DFT results

Y<sub>2</sub>ScIn<sub>2</sub> in Immm; DFT (r2SCAN); absorption cross section per unit volume of a small sphere in water from 400 to 700 nm: 24 μm²/μm³; absorption cross section per unit volume of a small sphere in water from 700 to 1350 nm: 6.9 μm²/μm³
Ba3Pd4In4 in I-43m; DFT (r2SCAN); absorption cross section per unit volume of a small sphere in water from 400 to 700 nm: 27 μm²/μm³; absorption cross section per unit volume of a small sphere in water from 700 to 1350 nm: 7.3 μm²/μm³
La<sub>2</sub>Ni<sub>2</sub>Ru in C2/c; DFT (r2SCAN); absorption cross section per unit volume of a small sphere in water from 400 to 700 nm: 12 μm²/μm³; absorption cross section per unit volume of a small sphere in water from 700 to 1350 nm: 3.8 μm²/μm³
AgIn<sub>4</sub>Sn<sub>4</sub> in I-42m; DFT (r2SCAN); absorption cross section per unit volume of a small sphere in water from 400 to 700 nm: 6.8 μm²/μm³; absorption cross section per unit volume of a small sphere in water from 700 to 1350 nm: 2.0 μm²/μm³
Ba<sub>2</sub>Ag<sub>4</sub>AuGa<sub>3</sub> in P-4m2; DFT (r2SCAN); absorption cross section per unit volume of a small sphere in water from 400 to 700 nm: 29 μm²/μm³; absorption cross section per unit volume of a small sphere in water from 700 to 1350 nm: 5.4 μm²/μm³
Sr<sub>2</sub>RhIrSi<sub>2</sub> in P-4m2; r²SCAN+rVV10; absorption cross section per unit volume of a small sphere in water from 400 to 700 nm: 25 μm²/μm³; absorption cross section per unit volume of a small sphere in water from 700 to 1350 nm: 8.5 μm²/μm³
La<sub>2</sub>Ag<sub>15</sub>In<sub>2</sub> in R-3m; DFT (r2SCAN); absorption cross section per unit volume of a small sphere in water from 400 to 700 nm: 29 μm²/μm³; absorption cross section per unit volume of a small sphere in water from 700 to 1350 nm: 3.3 μm²/μm³
Ba2AlSbAs in P21/m; r²SCAN+rVV10; absorption cross section per unit volume of a small sphere in water from 400 to 700 nm: 11 μm²/μm³; absorption cross section per unit volume of a small sphere in water from 700 to 1350 nm: 7.7 μm²/μm³
alpha-MgPd3 in I4/mmm; DFT (r2SCAN); absorption cross section per unit volume of a small sphere in water from 400 to 700 nm: 17 μm²/μm³; absorption cross section per unit volume of a small sphere in water from 700 to 1350 nm: 4.4 μm²/μm³
Sc4PtZn3 in P4/mmm; DFT (r2SCAN); absorption cross section per unit volume of a small sphere in water from 400 to 700 nm: 21 μm²/μm³; absorption cross section per unit volume of a small sphere in water from 700 to 1350 nm: 7.6 μm²/μm³
Sr<sub>2</sub>Pd<sub>2</sub>Ag<sub>3</sub> in C2/m; DFT (r2SCAN); absorption cross section per unit volume of a small sphere in water from 400 to 700 nm: 28 μm²/μm³; absorption cross section per unit volume of a small sphere in water from 700 to 1350 nm: 8.2 μm²/μm³
TaPt<sub>3</sub> in P2<sub>1</sub>/m; DFT (r2SCAN); absorption cross section per unit volume of a small sphere in water from 400 to 700 nm: 6.9 μm²/μm³; absorption cross section per unit volume of a small sphere in water from 700 to 1350 nm: 3.6 μm²/μm³